compound, symmetry, case, theory, remark, result
"initially bare α-MoO3(010), after adsorbing 1.5 HBr per nm²", -, 1.29 nm² cell, r²SCAN+rVV10, from a provisional projection; the slab may be too thin, mean H-Br ICOHP (added H bonded to 1 Br) -6.90 eV; mean H-Br bond order ICOBI (added H bonded to 1 Br) 0.92
amorphous oxide of In and Zn in the atomic ratio 5:1, -, "O atom (bonded to 4 In; 3.84 Å from the defect) at interstitial H (charge -1; as H on metal; nearest metals In at 1.8 Å, In at 1.9 Å, In at 2.1 Å, Zn at 3.1 Å and In at 3.4 Å)", HSE06 on r²SCAN geometries, such values missed their lab check; a learned potential made the glass; the structure isn't a minimum in HSE06; usually not the lowest form at this charge, quadrupole coupling C_Q of ¹⁷O 3.45 MHz
amorphous-phase Ga₂O₃, -, "Ga atom (with a share of the trapped electrons; neighbours O at 1.89, 2.03, 2.04 and 2.10 Å; nearest metal Ga at 2.42 Å; 3.63 Å from the defect) at an O vacancy holding one H (charge -1; as H on metal; the missing O was bonded to 3 Ga; nearest metals Ga at 1.9 Å, Ga at 2.0 Å, Ga at 2.2 Å, Ga at 3.0 Å and Ga at 3.2 Å)", LAK ΔSCF on r²SCAN geometries, "not checked against measurements; a learned potential made the glass; metals trap two of the electrons; without the cell's charged background, about 0.2 eV higher per unit of positive charge", core-level Ga 2p binding-energy shift (relative to its element's mean in the defect-free film) -1.13 eV
vitreous Nb₂O₅, -, "reaction Nb-O + H2S → Nb-SH + H-O of one molecule with one Nb-O bond, at one 2.01 Å bond picked for a low transition state, with the attacked Nb bonded to 5 O, and the leaving O to 2 Nb at an angle of 151° to the bond, before the molecule comes", r²SCAN+rVV10, a learned potential made the glass, Bader charge of the attacked Nb 2.83 e; Bader charge of the leaving O -1.09 e
monoclinic zirconium dioxide, -, "chlorine–gallium defect pair (Cl_O–Ga_Zr), charge 0, on the O site with 3 Zr at 2.05 to 2.16 Å, atom: Zr with 6 O at 2.06 to 2.23 Å and 1 Cl at 2.49 Å, 2.5 Å from the defect", PBEsol ΔSCF on r²SCAN geometries, "such values missed their lab check, which had only other elements", core-level Zr 3d binding-energy shift (relative to the perfect crystal) 0.02 eV
hydroxylated (0001) surface of wurtzite ZnO with 5.6 bridging OH groups per nm², -, "Br atom (in Br3Sn; bonded to Sn, and to Zn of the surface; one of 2 alike) of the adsorbed product of the step O-H* + SnBr4 → O-SnBr3* + HBr, coverage 0.92 per nm²", PBEsol ΔSCF on r²SCAN+rVV10 geometries, not checked against measurements; the slab has an unscreened polarization field; the product may have lower forms, core-level Br 3d5/2 binding-energy shift (relative to Br bonded to Sn in gaseous SnBr4) -4.05 eV
gaseous InH2(OSiMe3), -, name: dihydrido(trimethylsiloxo)indium, G0W0@ωB97X-D3(BJ)//ωB97X-D3(BJ), not checked against measurements, "binding energy of occupied level 2 (counted from the highest, with levels of like energy grouped) 11.0 eV; binding energy of occupied level 3 (counted from the highest, with levels of like energy grouped) 11.8 eV; binding energy of occupied level 4 (counted from the highest, with levels of like energy grouped) 12.2 eV; binding energy of occupied level 5 (counted from the highest, with levels of like energy grouped) 13.5 eV; binding energy of occupied level 6 (counted from the highest, with levels of like energy grouped) 13.8 eV; binding energy of occupied level 7 (counted from the highest, with levels of like energy grouped) 14.1 eV"
gas-phase oxidative addition Rh(C2H4)Cp + HF → RhH(C2H4)CpF, -, -, ωB97X-D3(BJ), -, "F-H distance (broken bond, in the product) 2.34 Å; F-H Mayer bond order (broken bond, in the product) 0.00; Rh-F distance (new bond in the product) 1.97 Å; Rh-F Mayer bond order (new bond in the product) 0.62; Rh-H distance (new bond in the product) 1.53 Å; Rh-H Mayer bond order (new bond in the product) 0.82"
amorphous oxide of Ga and Zn in the atomic ratio 1:5, -, "Zn atom (neighbours O at 1.90, 1.92 and 1.92 Å; nearest metal Zn at 3.12 Å; 2.57 Å from the defect) at an O vacancy (charge +2; the missing O was bonded to 1 Ga and 3 Zn; nearest metals Zn at 2.0 Å, Zn at 2.4 Å, Zn at 2.6 Å, Ga at 2.6 Å and Zn at 3.0 Å)", r²SCAN, such values missed their lab check; a learned potential made the glass, quadrupole coupling C_Q of ⁶⁷Zn 48.9 MHz; field-gradient asymmetry η 0.07
In2 cluster adsorbed on monolayer MoTe₂, -, "lowest form found, unreacted with the surface", rev-vdW-DF2, the same calculation in r2SCAN+rVV10 missed its lab check, binding energy per atom against isolated adatoms (positive if bound) 0.17 eV; energy to detach one atom as an isolated adatom 0.34 eV; binding energy per atom against free atoms (positive if bound) 1.35 eV
GaP (space group F-43m) doped with 7.7×10²⁰ cm⁻³ Ge occupying 3.12% of the P sublattice, -, "periodic array of neutral dopants, at the undoped r2SCAN lattice, no spin-orbit coupling", HSE06 on r²SCAN geometries, not checked against measurements, Fermi level below the valence band edge 0.193 eV; Fermi level below the conduction band edge 2.269 eV
"fluorinated monoclinic HfO2(-111), with 18.3 F per nm²", -, "C atom (bonded to 2 H, N and C; C-N 1.48 Å, C-C 1.52 Å) of intact adsorbed Hf(NEtMe)4, coverage 0.76 per nm²", PBEsol ΔSCF on r²SCAN+rVV10 geometries, "not checked against measurements; the surface is metastable, as it has a lower form; a bond of the surface opens", "core-level C 1s binding-energy shift (relative to C bonded to 2 H, N and C in gaseous Hf(NEtMe)4) 1.50 eV"
tetragonal SrTiO3, I4/mcm, "vacancy of O next to interstitial H, charge +1, Cs but nearly C2v symmetry", r²SCAN, the perfect host has unstable modes in r2SCAN; the H fills the vacancy, "mean distance from H to 2 Ti neighbours (for the defect's H, 70-site cell, one k-point) 2.052 Å; net spin moment 0 μB"
bare Cu2O(111), -, "ordered monolayer of the carboxylic acid C7HF5O2 (R-COOH → RCOO* + H*, R = pentafluorophenyl, H* on a surface anion)", r²SCAN+rVV10 on rev-vdW-DF2 geometries, "this kind of calculation missed its lab check; a non-stoichiometric surface may be more stable; at one density or more, includes a rearrangement of the surface; at one density or more, protons moved, so the layer isn't quite the equation's product", packing density with the lowest energy per molecule (out of 2.15 and 3.23) 3.23 molecules/nm²
HfSiO4, I41/amd, "Si on Hf's site next to interstitial H, charge +1", r²SCAN, -, Bader charge of O (one atom 2.4 Å from the defect's centre) -1.58 e; Bader charge of O (one atom 2.6 Å from the defect's centre) -1.47 e; Bader charge of O (one atom 2.9 Å from the defect's centre) -1.59 e; Bader charge of Si (one atom 2.9 Å from the defect's centre) 3.19 e; Bader charge of Si (mean over 2 atoms 3.3 Å from the defect's centre) 3.19 e; Bader charge of Hf (one atom 3.3 Å from the defect's centre) 2.73 e
"Si(110), with one H on each top Si atom, then modified (added HF: 0.8 per nm²)", -, "recoil ejection of H from the surface, kick along the outward normal to the H atom, which has 1 H-Si bond to the surface and lies 1.14 Å below the highest atom, 1.25 nm² cell at 0 K, one trajectory after a recoil of 4.007 eV", r²SCAN molecular dynamics, -, force pulling the H back (at 1.98 fs) 1.89 eV/Å; force pulling the H back (at 4.24 fs) 2.88 eV/Å; force pulling the H back (at 7.33 fs) 1.84 eV/Å; force pulling the H back (at 12.41 fs) 0.55 eV/Å; force pulling the H back (at 20.51 fs) 0.19 eV/Å; force pulling the H back (at 31.01 fs) 0.11 eV/Å